Computed values

At the DFT-r2SCAN level, PbBi2TiO6 in No. 155 (under 6 GPa) shows a volume of 15.3 Å³/atom.